formula & symmetry & system & functional & quadrupole splitting ΔEQ of Au [mm/s] \\
\hline
Sc2AuIn & Fm-3m, No. 225 & gold-197 Mössbauer spectra & r²SCAN & 0.00 \\